When NiZnSb (F-43m) is calculated with r2SCAN meta-GGA, the E_f is -0.24 eV/atom.

We ran r2SCAN meta-GGA on ScVB4 (Cmmm) and found that its E_f is -0.80 eV/atom.

We ran DFT (PBE) on Lu2CdO4 (Fd-3m) and found that its E_f is -2.77 eV/atom.

When LuIr2 (R-3m) is calculated with DFT (PBE), the E_f is -0.80 eV/atom.

When ZrIrSn (P-62m) is calculated with DFT (PBE), the E_f is -0.72 eV/atom.

When EuYF5 (P4/nbm) is calculated with r2SCAN meta-GGA, the E_f is -4.31 eV/atom.

We ran r2SCAN meta-GGA on LuVOs2 (Pm-3m) and found that its E_f is -0.26 eV/atom.

We ran r2SCAN meta-GGA on antiperovskite FeCo3N and found that its E_f is -0.01 eV/atom.